Computed values

When NbRuSb [F-43m, no. 216] (element: Sb) is calculated with PBEsol, harmonic, the root-mean-square displacement of Sb along one axis at 298 K by PBEsol is 0.064 Å.

When half-Heusler RhSbZr (element: Sb) is calculated with PBEsol, harmonic, the root-mean-square displacement of Sb along one axis at 298 K by PBEsol is 0.065 Å.